Simulation summary

| compound | system | method | remark | computed band gap change of the undoped host at the same hole concentration in a jellium background [eV] | optical band gap widening (undoped host, same hole concentration, jellium background) [eV] | Drude effective mass of the pure host with as many valence-band holes on a homogeneous negative background [m0] | unscreened plasma energy of the pristine host with as many holes and a uniform compensating background charge [eV] |
|---|---|---|---|---|---|---|---|
| zinc-doped InAs (F-43m) with a dopant concentration of 5.6×10²⁰ atoms/cm³ (3.12% of the indium replaced) | periodic array of neutral dopants, at the undoped r2SCAN+rVV10 lattice, no spin-orbit coupling | LAK on r2SCAN geometries | the same calculation in HSE06 missed its lab check | 0.004 | 0.357 | 0.492 | 1.25 |